First-principles data

formula  space group  functional  remark  formation energy referenced to the Cmcm phases of AgNCO and CuNCO [meV/atom]
AgCuN₂C₂O₂  P1̄, no. 2  vdW-DF  doubtful: the cell and its end members may not have kept one structure  -9.739